Computed values

According to LAK on r2SCAN geometries, an O atom (bonded to 2 In, 1 Ga and 1 Zn; 3.34 Å from the defect) at interstitial H (charge -1; as H on metal; nearest metals In at 1.8 Å, Ga at 2.8 Å, In at 3.1 Å, In at 3.1 Å and Zn at 3.2 Å) in amorphous InGaZnO4 of low density (4.75 g/cm³) (remark: such values missed their lab check; a learned potential made the glass; usually not the lowest form at this charge) has a ¹⁷O quadrupole coupling C_Q (eQV_zz/h) of -2.36 MHz.